(001)-oriented monoclinic HfO<sub>2</sub> after surface hydroxylation (7.6 × 10¹⁴ OH/cm² in bridging sites), O atom (in C9H21O3Ti; bonded to C and Ti; one of 2 alike) of the adsorbed product of the step O-H* + Ti(OiPr)4 → O-Ti(OiPr)3* + iPrOH, coverage 0.95 per nm² by PBEsol ΔSCF on r²SCAN+rVV10 geometries (remark: its lab check passed, but had no case like this; the product may have lower forms) -> binding energy E<sub>b</sub> of the oxygen 1s level with respect to the vacuum level of the surface without adsorbates (calibrated to one measured line) 535.98 eV, binding energy offset of the oxygen 1s photoemission peak from the substrate's own peak 0.57 eV
gaseous BS, name: boron monosulfide by binary-encounter-Bethe (BEB) theory on G0W0 levels//ωB97X-D3(BJ) (remark: not checked against measurements) -> total electron ionization cross section at 100 eV 5.24 Å², total electron ionization cross section at 200 eV 3.90 Å², total electron ionization cross section at 500 eV 2.18 Å², total electron ionization cross section at 1000 eV 1.29 Å²
Zn<sub>2</sub>SnO<sub>4</sub> (P<sub>4122</sub>) with Mo at 3.1×10²¹ cm⁻³ on 12.5% of Zn sites, periodic array of neutral dopants, site beside 6 O, at the undoped r2SCAN lattice, no spin-orbit coupling by TASK on r²SCAN geometries (remark: the same calculation in HSE06 missed its lab check) -> calculated E<sub>g</sub>(charged) − E<sub>g</sub>(neutral) for the undoped host with as many extra electrons in jellium -0.104 eV, increase in the absorption threshold energy on adding the same number of electrons to the undoped host in jellium 1.738 eV, electron effective mass from the plasma frequency (undoped host in jellium, same n) 0.605 m_0, unscreened Drude plasma energy with the dopants replaced by jellium at the same free-electron density 2.65 eV
initially bare α-Al2O3(1-102), after replacing 8.2 O per nm² by S, 1.22 nm² cell by r²SCAN+rVV10 (remark: a rebuilt layer, which a real surface needn't reach) -> mean Bader charge before modification of surface Al bonded to 1 S of the added atoms 2.59 e, q_Al from Bader analysis, averaged over surface Al with 1 bonded added S, after modification 2.53 e, average initial length of the Al–O back bonds left unbroken by the modification, for surface Al atoms that bond to 1 added S 1.928 Å, ⟨d(Al–O)⟩ of the intact back bonds after modification for surface Al bonded to 1 of the added S atoms 1.845 Å
cyclo[CH(CH<sub>2</sub>CH<sub>3</sub>)CH<sub>2</sub>CH<sub>2</sub>CH<sub>2</sub>CH<sub>2</sub>]* → cyclo[C(CH<sub>2</sub>CH<sub>3</sub>)CH<sub>2</sub>CH<sub>2</sub>CH<sub>2</sub>CH<sub>2</sub>]* + H* on Co/Si-terminated CoSi<sub>2</sub>(110) by harmonic transition-state theory on optB88-vdW//rev-vdW-DF2 (remark: the same calculation in rev-vdW-DF2 missed its lab check on barriers) -> lg(k<sub>fwd</sub>/s⁻¹) at 200 °C -0.8, lg(k<sub>fwd</sub>/s⁻¹) at 300 °C 1.6, lg(k<sub>fwd</sub>/s⁻¹) at 400 °C 3.2, log10 of the reverse reaction rate per site in s⁻¹ at unit coverages and 300 °C 5.4, log10 of the probability of reaction per surface impingement from the gas at 300 °C -8.7
sinoite (disilicon dinitride oxide), Ti<sub>Si</sub> defect, net spin 1 μB at charge -1 and 2 μB at charge -2 by DD-r²SCAN (remark: one charge is never the lowest (negative U); such values missed their lab check) -> vertical photoionization energy for electron emission from charge state -2 1.76 eV, E<sub>em</sub>^vert (h⁺ capture, initial q = -2) 6.28 eV
amorphous In-Ga-O with In:Ga = 1:2, In atom (bonded to 4 O at 2.05 to 2.15 Å), defect-free, quenched sample 8 by r2SCAN (remark: such values missed their lab check, which had only other elements; a learned potential made the glass) -> quadrupole coupling constant C_Q of ¹¹⁵In 274 MHz, EFG asymmetry parameter η 0.51
interstitial C at the coincidence interface of Al3Sc(111) with N-terminated TiN(111), one solute atom per 0.87 nm², matched at 1:4 surface cells, rotated by 0°, TiN strained by -3.4% and -3.4% by PBEsol (remark: the same calculation in r2SCAN missed its lab check; an idealized interface, with no sites tried inside the TiN; the conductor would break within itself first) -> change in Griffith work of interfacial separation per solute atom (Rice-Wang, negative if embrittling), solute on the Al<sub>3</sub>Sc fracture surface -0.54 eV